{"compound": "WGeSi", "space_group": "C2/m", "system": "(100) surface plane, 8.3 Å thick", "method": "PBEsol", "mean distance to the nearest neighbour [Å]": 2.577, "distance between the film's outermost nuclei [Å]": 6.590, "shortest distance between two atoms [Å]": 2.497}
{"compound": "NbVC", "space_group": "P3m1", "system": "(11-20) surface plane, 6.1 Å thick", "method": "PBE", "mean distance to the nearest neighbour [Å]": 2.022, "distance between the film's outermost nuclei [Å]": 4.500, "shortest distance between two atoms [Å]": 1.939}
{"compound": "MoCrO4", "space_group": "Cmmm", "system": "(100) surface plane, 6.5 Å thick", "method": "PBE", "remark": "not the ground state", "mean distance to the nearest neighbour [Å]": 1.871, "distance between the film's outermost nuclei [Å]": 6.169, "shortest distance between two atoms [Å]": 1.791}
{"compound": "alpha-Bi", "system": "(11-20) surface plane, 11.5 Å thick", "method": "PBE", "mean distance to the nearest neighbour [Å]": 2.999, "distance between the film's outermost nuclei [Å]": 8.791, "shortest distance between two atoms [Å]": 2.921}
{"compound": "BaCa2Sb2", "space_group": "P-3m1", "system": "(11-20) surface plane, 10.2 Å thick", "method": "LDA", "mean distance to the nearest neighbour [Å]": 3.121, "distance between the film's outermost nuclei [Å]": 7.558, "shortest distance between two atoms [Å]": 3.020}
{"compound": "BaZnF4", "space_group": "Cmc21", "system": "(010) surface plane, 7.3 Å thick", "method": "r2SCAN", "mean distance to the nearest neighbour [Å]": 2.096, "distance between the film's outermost nuclei [Å]": 5.471, "shortest distance between two atoms [Å]": 1.921}
{"compound": "ordered NbAs0.5P0.5", "space_group": "Imm2", "system": "(010) surface plane, 5.1 Å thick", "method": "PBEsol", "mean distance to the nearest neighbour [Å]": 2.497, "distance between the film's outermost nuclei [Å]": 3.403, "shortest distance between two atoms [Å]": 2.443}
{"compound": "B31 NiSi", "system": "(001) surface plane, 11.2 Å thick", "method": "PBE", "mean distance to the nearest neighbour [Å]": 2.285, "distance between the film's outermost nuclei [Å]": 9.897, "shortest distance between two atoms [Å]": 2.260}